DFT results

At the HSE06+BSE level, Kr (space group Fm-3m) (at 8 GPa) shows a binding energy E<sub>bind</sub> of the lowest momentum-direct exciton of 0.746 eV, a lowest optically allowed excitonic transition energy of 8.565 eV and a n(589 nm) with excitonic effects of 1.761. As measured, Kr (solid, Fm-3m) at ambient pressure has an exciton binding energy of 1.5 eV (single crystal, n=1 Frenkel exciton) and a refractive index of 1.367 (at 589 nm, 67 K).